r2SCAN+U run on Mn2IrO6 (P21/c) finished: ρ_calc = 7.40 g/cc, signed distance to the hull of all other phases (positive above) = 8 meV/atom, D(EF) = 0.19 per eV per atom
r2SCAN+rVV10 run on Sc2TeO6 (P-31c), no spin finished: ρ_calc = 4.95 g/cc, atomization energy per atom = 5.80 eV per atom
r²SCAN run on Mg2MoO5 (C2/c) finished: ρ_calc = 4.27 g/cc, signed distance to the hull of all other phases (positive above) = 39 meV/atom, atomization energy per atom = 5.48 eV per atom
r2SCAN+rVV10 run on SrTi2H6 (P21/c) finished: ρ_calc = 3.49 g/cc, signed distance to the hull of all other phases (positive above) = 57 meV/atom, atomization energy per atom = 3.42 eV per atom, D(EF) = 0.26 per eV per atom
r²SCAN run on In3Ge2 (R-3m) finished: ρ_calc = 6.12 g/cc, atomization energy per atom = 2.95 eV per atom, D(EF) = 0.29 per eV per atom
r2SCAN+rVV10 run on AlSbO3S (P21/c) finished: ρ_calc = 4.86 g/cc, signed distance to the hull of all other phases (positive above) = 157 meV/atom, atomization energy per atom = 4.92 eV per atom
r2SCAN+rVV10 run on GaS2 (Pbcn) finished: ρ_calc = 3.34 g/cc, signed distance to the hull of all other phases (positive above) = 70 meV/atom, atomization energy per atom = 3.67 eV per atom
r²SCAN run on Y2RuO6 (C2/c) finished: ρ_calc = 5.48 g/cc, signed distance to the hull of all other phases (positive above) = 36 meV/atom, atomization energy per atom = 6.11 eV per atom
r2SCAN+rVV10 run on K3BSe3 (P21/m) finished: ρ_calc = 2.98 g/cc, signed distance to the hull of all other phases (positive above) = 14 meV/atom, atomization energy per atom = 3.52 eV per atom
r2SCAN+U run on CrTcOF5 (Pc) finished: ρ_calc = 4.39 g/cc
r²SCAN run on HB3O5 (P21) finished: ρ_calc = 3.00 g/cc, signed distance to the hull of all other phases (positive above) = 50 meV/atom, atomization energy per atom = 6.16 eV per atom
r²SCAN run on Na5Ni5Al8O24 (Amm2) finished: ρ_calc = 3.85 g/cc, signed distance to the hull of all other phases (positive above) = 98 meV/atom, atomization energy per atom = 5.18 eV per atom, D(EF) = 0.20 per eV per atom
HSE run on Lu2NiGeF2 (P3m1) finished: ρ_calc = 8.56 g/cc, signed distance to the hull of all other phases (positive above) = 293 meV/atom
r²SCAN run on GaNb4S8 (F-43m) finished: ρ_calc = 4.59 g/cc, signed distance to the hull of all other phases (positive above) = 22 meV/atom, atomization energy per atom = 5.21 eV per atom, D(EF) = 0.50 per eV per atom
r²SCAN run on Cr2Si (Pmmn) finished: ρ_calc = 5.93 g/cc, atomization energy per atom = 3.98 eV per atom, D(EF) = 0.491 per eV per atom
r2SCAN+U+rVV10 run on CrTiF8 (P-1) finished: ρ_calc = 2.93 g/cc, signed distance to the hull of all other phases (positive above) = 11 meV/atom
r²SCAN run on PbMg2O4 (Pmma) finished: ρ_calc = 6.33 g/cc, signed distance to the hull of all other phases (positive above) = 34 meV/atom, atomization energy per atom = 4.61 eV per atom
r2SCAN+rVV10 run on Fe5AgSe2 (Amm2) finished: ρ_calc = 6.71 g/cc, signed distance to the hull of all other phases (positive above) = 188 meV/atom, atomization energy per atom = 4.15 eV per atom, D(EF) = 0.51 per eV per atom
r²SCAN run on Li3C2Br (Cm) finished: ρ_calc = 2.10 g/cc, signed distance to the hull of all other phases (positive above) = 60 meV/atom, atomization energy per atom = 4.13 eV per atom
r²SCAN run on Na3Mn2P3 (P21) finished: ρ_calc = 2.86 g/cc, signed distance to the hull of all other phases (positive above) = 33 meV/atom, atomization energy per atom = 3.11 eV per atom
r2SCAN+rVV10 run on Mo2SiO7 (P21) finished: ρ_calc = 4.26 g/cc, signed distance to the hull of all other phases (positive above) = 85 meV/atom, atomization energy per atom = 6.00 eV per atom
r2SCAN+rVV10 run on HfCO4 (P-1) finished: ρ_calc = 5.76 g/cc, signed distance to the hull of all other phases (positive above) = 55 meV/atom, atomization energy per atom = 6.87 eV per atom
r²SCAN run on Hf3Pd4P4 (Pm) finished: ρ_calc = 9.88 g/cc, signed distance to the hull of all other phases (positive above) = 10 meV/atom, atomization energy per atom = 5.46 eV per atom, D(EF) = 0.09 per eV per atom
r2SCAN+rVV10 run on AlSn2Bi (P-1) finished: ρ_calc = 7.52 g/cc, signed distance to the hull of all other phases (positive above) = 96 meV/atom, atomization energy per atom = 3.21 eV per atom, D(EF) = 0.45 per eV per atom